Calculated properties

[DFT-r2SCAN] scandium titanium nitride Sc4TiN5 (space group I4/m, No. 87): average surface energy γ_avg of the Wulff particle = 1.367 J/m^2, flatness of the minimum-surface-energy crystal shape = 1.03, elongation of the equilibrium morphology = 1, degree of sphericity of the equilibrium crystal habit = 0.81, energy of formation of a 5 nm nanocrystal = -1.994 eV atom⁻¹